Simulation summary

[r²SCAN] NbPt₂Ni (No. 139): single-crystal elastic constant C13 = 203.9 GPa, single-crystal elastic constant C33 = 390.1 GPa, single-crystal elastic constant C44 = 133.1 GPa, polycrystalline Poisson's ratio ν (Hill average) = 0.310, polycrystalline longitudinal elastic wave velocity vl = 5.173 km/s, speed of sound (shear waves, polycrystal) = 2.713 km/s
[GGA-PBEsol] Pd₂AgSn (No. 123): single-crystal elastic constant C13 = 145.4 GPa, single-crystal elastic constant C33 = 181.2 GPa, single-crystal elastic constant C44 = 66.39 GPa, polycrystalline Poisson's ratio ν (Hill average) = 0.380, polycrystalline longitudinal elastic wave velocity vl = 4.291 km/s, speed of sound (shear waves, polycrystal) = 1.889 km/s
[r²SCAN] Sr₂CoH₅ (No. 107): single-crystal elastic constant C13 = 20.93 GPa, single-crystal elastic constant C33 = 100.4 GPa, single-crystal elastic constant C44 = 27.85 GPa, polycrystalline Poisson's ratio ν (Hill average) = 0.221, polycrystalline longitudinal elastic wave velocity vl = 4.811 km/s, speed of sound (shear waves, polycrystal) = 2.880 km/s
[r²SCAN] Cd₃Zn₅S₆Te₂ (No. 156): single-crystal elastic constant C13 = 39.80 GPa, single-crystal elastic constant C33 = 114.8 GPa, single-crystal elastic constant C44 = 19.23 GPa, polycrystalline Poisson's ratio ν (Hill average) = 0.330, polycrystalline longitudinal elastic wave velocity vl = 4.387 km/s, speed of sound (shear waves, polycrystal) = 2.209 km/s
[r²SCAN] Mn₂Fe₂PtNi₃ (No. 107) (remark: doubtful: it relaxed to a cell whose proportions differ from the given one's by over 8%): single-crystal elastic constant C13 = 152.5 GPa, single-crystal elastic constant C33 = 253.1 GPa, single-crystal elastic constant C44 = 104.9 GPa, highest spin magnetic moment among all atomic sites = 3.793 Bohr magnetons, polycrystalline Poisson's ratio ν (Hill average) = 0.314, polycrystalline longitudinal elastic wave velocity vl = 5.165 km/s
[optB88-vdW] D022 ZrAl3 (I4/mmm): single-crystal elastic constant C13 = 39.83 GPa, single-crystal elastic constant C33 = 182.4 GPa, single-crystal elastic constant C44 = 79.39 GPa, polycrystalline Poisson's ratio ν (Hill average) = 0.181, polycrystalline longitudinal elastic wave velocity vl = 7.051 km/s, speed of sound (shear waves, polycrystal) = 4.402 km/s
[r²SCAN] Ba₅Bi₂OSe (No. 123): single-crystal elastic constant C13 = 19.31 GPa, single-crystal elastic constant C33 = 65.29 GPa, single-crystal elastic constant C44 = 17.76 GPa, polycrystalline Poisson's ratio ν (Hill average) = 0.251, polycrystalline longitudinal elastic wave velocity vl = 3.292 km/s, speed of sound (shear waves, polycrystal) = 1.899 km/s
[GGA-PBEsol] InGaAlP₃ (No. 156): single-crystal elastic constant C13 = 41.76 GPa, single-crystal elastic constant C33 = 153.4 GPa, single-crystal elastic constant C44 = 36.22 GPa, polycrystalline Poisson's ratio ν (Hill average) = 0.273, hardness (Vickers, empirical estimate) = 6.280 GPa, polycrystalline longitudinal elastic wave velocity vl = 5.889 km/s
[optPBE-vdW] 1T-palladium diselenide (No. 164): single-crystal elastic constant C13 = 35.35 GPa, single-crystal elastic constant C33 = 53.99 GPa, single-crystal elastic constant C44 = 10.14 GPa, polycrystalline Poisson's ratio ν (Hill average) = 0.343, polycrystalline longitudinal elastic wave velocity vl = 3.374 km/s, speed of sound (shear waves, polycrystal) = 1.648 km/s
[GGA-PBEsol] CrZn₃ (No. 139): single-crystal elastic constant C13 = 84.04 GPa, single-crystal elastic constant C33 = 145.3 GPa, single-crystal elastic constant C44 = 87.98 GPa, highest spin magnetic moment among all atomic sites = 2.637 Bohr magnetons, polycrystalline Poisson's ratio ν (Hill average) = 0.260, polycrystalline longitudinal elastic wave velocity vl = 4.956 km/s
[r²SCAN] Pt₂Ni₃ (No. 139): single-crystal elastic constant C13 = 192.2 GPa, single-crystal elastic constant C33 = 262.5 GPa, single-crystal elastic constant C44 = 137.6 GPa, highest spin magnetic moment among all atomic sites = 0.934 Bohr magnetons, polycrystalline Poisson's ratio ν (Hill average) = 0.319, polycrystalline longitudinal elastic wave velocity vl = 4.880 km/s
[GGA-PBEsol] Cd₃Zn₃S₂Se₄ (No. 156): single-crystal elastic constant C13 = 41.10 GPa, single-crystal elastic constant C33 = 112.1 GPa, single-crystal elastic constant C44 = 16.43 GPa, polycrystalline Poisson's ratio ν (Hill average) = 0.348, polycrystalline longitudinal elastic wave velocity vl = 4.096 km/s, speed of sound (shear waves, polycrystal) = 1.976 km/s
[rVV10] Hf2Sn2S7Se (P3m1): single-crystal elastic constant C13 = 13.12 GPa, single-crystal elastic constant C33 = 37.37 GPa, single-crystal elastic constant C44 = 9.27 GPa, polycrystalline Poisson's ratio ν (Hill average) = 0.251
[GGA-PBEsol] MgTi₃Fe₄ (No. 166): single-crystal elastic constant C13 = 122.8 GPa, single-crystal elastic constant C33 = 268.1 GPa, single-crystal elastic constant C44 = 93.22 GPa, highest spin magnetic moment among all atomic sites = 0.579 Bohr magnetons, polycrystalline Poisson's ratio ν (Hill average) = 0.294, polycrystalline longitudinal elastic wave velocity vl = 6.638 km/s
[GGA-PBEsol] Al₅As₄Sb (No. 82): single-crystal elastic constant C13 = 51.22 GPa, single-crystal elastic constant C33 = 101.3 GPa, single-crystal elastic constant C44 = 47.72 GPa, polycrystalline Poisson's ratio ν (Hill average) = 0.270, hardness (Vickers, empirical estimate) = 5.556 GPa, polycrystalline longitudinal elastic wave velocity vl = 5.520 km/s
[r²SCAN] UAsSe (No. 139): single-crystal elastic constant C13 = 49.11 GPa, single-crystal elastic constant C33 = 135.1 GPa, single-crystal elastic constant C44 = 45.61 GPa, highest spin magnetic moment among all atomic sites = 2.384 Bohr magnetons, polycrystalline Poisson's ratio ν (Hill average) = 0.246, polycrystalline longitudinal elastic wave velocity vl = 4.027 km/s [experimental value: UAsSe (ZrSiS type, P4/nmm): ordered moment 1.5 μB (for U)]
[GGA-PBEsol] MnFe₃Ni₁₂ (No. 123): single-crystal elastic constant C13 = 176.5 GPa, single-crystal elastic constant C33 = 317.4 GPa, single-crystal elastic constant C44 = 153.5 GPa, highest spin magnetic moment among all atomic sites = 3.208 Bohr magnetons, polycrystalline Poisson's ratio ν (Hill average) = 0.284, polycrystalline longitudinal elastic wave velocity vl = 6.404 km/s
[GGA-PBEsol] Ta₅Mn₄Fe (No. 123): single-crystal elastic constant C13 = 150.6 GPa, single-crystal elastic constant C33 = 465.4 GPa, single-crystal elastic constant C44 = 81.55 GPa, highest spin magnetic moment among all atomic sites = 0.836 Bohr magnetons, polycrystalline Poisson's ratio ν (Hill average) = 0.317, polycrystalline longitudinal elastic wave velocity vl = 5.301 km/s
[GGA-PBEsol] Fe₅Si (No. 164): single-crystal elastic constant C13 = 132.9 GPa, single-crystal elastic constant C33 = 427.2 GPa, single-crystal elastic constant C44 = 84.09 GPa, highest spin magnetic moment among all atomic sites = 2.322 Bohr magnetons, magnetocrystalline anisotropy energy E_MCA (positive favors an easy axis) = -0.006 meV per atom, MAE density (easy axis if positive) = -0.085 MJ/m³
[r²SCAN] Bi₃O₄Br (No. 123): single-crystal elastic constant C13 = 33.25 GPa, single-crystal elastic constant C33 = 78.66 GPa, single-crystal elastic constant C44 = 22.79 GPa, polycrystalline Poisson's ratio ν (Hill average) = 0.284, polycrystalline longitudinal elastic wave velocity vl = 3.633 km/s, speed of sound (shear waves, polycrystal) = 1.997 km/s
[rev-vdW-DF2] zinc telluride (No. 166): single-crystal elastic constant C13 = 8.33 GPa, single-crystal elastic constant C33 = 26.82 GPa, single-crystal elastic constant C44 = 8.01 GPa, polycrystalline Poisson's ratio ν (Hill average) = 0.250 [experimental value: ZnTe (F-43m): Poisson's ratio 0.3]
[r²SCAN] CaRhO₆Br (No. 149), on the lattice of SrRhO6Br: single-crystal elastic constant C13 = 23.61 GPa, single-crystal elastic constant C33 = 92.41 GPa, single-crystal elastic constant C44 = 25.80 GPa, polycrystalline Poisson's ratio ν (Hill average) = 0.261, polycrystalline longitudinal elastic wave velocity vl = 5.595 km/s, speed of sound (shear waves, polycrystal) = 3.184 km/s
[r²SCAN] PtZn₃ (No. 139): single-crystal elastic constant C13 = 110.7 GPa, single-crystal elastic constant C33 = 220.8 GPa, single-crystal elastic constant C44 = 76.80 GPa, polycrystalline Poisson's ratio ν (Hill average) = 0.332
[HSE] Pt₂CoAl₄ (No. 123): single-crystal elastic constant C13 = 122.3 GPa, single-crystal elastic constant C33 = 226.9 GPa, single-crystal elastic constant C44 = 84.29 GPa, highest spin magnetic moment among all atomic sites = 1.689 Bohr magnetons, polycrystalline Poisson's ratio ν (Hill average) = 0.302, polycrystalline longitudinal elastic wave velocity vl = 5.347 km/s
[GGA-PBEsol] AuAlGeSe₄ (No. 82): single-crystal elastic constant C13 = 32.45 GPa, single-crystal elastic constant C33 = 60.28 GPa, single-crystal elastic constant C44 = 27.78 GPa, polycrystalline Poisson's ratio ν (Hill average) = 0.278, polycrystalline longitudinal elastic wave velocity vl = 3.357 km/s, speed of sound (shear waves, polycrystal) = 1.862 km/s
[AM05] hafnium germanate (No. 119): single-crystal elastic constant C13 = 141.7 GPa, single-crystal elastic constant C33 = 263.9 GPa, single-crystal elastic constant C44 = 46.30 GPa, polycrystalline Poisson's ratio ν (Hill average) = 0.353, polycrystalline longitudinal elastic wave velocity vl = 6.203 km/s, speed of sound (shear waves, polycrystal) = 2.955 km/s
[GGA-PBEsol] V₂RhNi (No. 123): single-crystal elastic constant C13 = 195.5 GPa, single-crystal elastic constant C33 = 338.6 GPa, single-crystal elastic constant C44 = 135.4 GPa, polycrystalline Poisson's ratio ν (Hill average) = 0.338, polycrystalline longitudinal elastic wave velocity vl = 6.333 km/s, speed of sound (shear waves, polycrystal) = 3.135 km/s
[GGA-PBEsol] Fe₅Ir₄ (No. 139) (remark: not the ground state): single-crystal elastic constant C13 = 167.3 GPa, single-crystal elastic constant C33 = 327.5 GPa, single-crystal elastic constant C44 = 202.3 GPa, highest spin magnetic moment among all atomic sites = 1.956 Bohr magnetons, polycrystalline Poisson's ratio ν (Hill average) = 0.237, polycrystalline longitudinal elastic wave velocity vl = 5.308 km/s
[rVV10] 1T-niobium diselenide (No. 164): single-crystal elastic constant C13 = 18.74 GPa, single-crystal elastic constant C33 = 53.18 GPa, single-crystal elastic constant C44 = 15.32 GPa, polycrystalline Poisson's ratio ν (Hill average) = 0.244
[r²SCAN] KLaSSe (No. 160): single-crystal elastic constant C13 = 21.41 GPa, single-crystal elastic constant C33 = 52.98 GPa, single-crystal elastic constant C44 = 21.79 GPa, polycrystalline Poisson's ratio ν (Hill average) = 0.246, polycrystalline longitudinal elastic wave velocity vl = 4.179 km/s, speed of sound (shear waves, polycrystal) = 2.426 km/s
[GGA-PBEsol] LaZrN₂ (No. 123): single-crystal elastic constant C13 = 97.02 GPa, single-crystal elastic constant C33 = 373.2 GPa, single-crystal elastic constant C44 = 102.7 GPa, polycrystalline Poisson's ratio ν (Hill average) = 0.256, polycrystalline longitudinal elastic wave velocity vl = 6.716 km/s, speed of sound (shear waves, polycrystal) = 3.844 km/s
[r²SCAN] In₂CS (No. 122): single-crystal elastic constant C13 = 70.39 GPa, single-crystal elastic constant C33 = 116.8 GPa, single-crystal elastic constant C44 = 56.41 GPa, polycrystalline Poisson's ratio ν (Hill average) = 0.301, polycrystalline longitudinal elastic wave velocity vl = 5.052 km/s, speed of sound (shear waves, polycrystal) = 2.695 km/s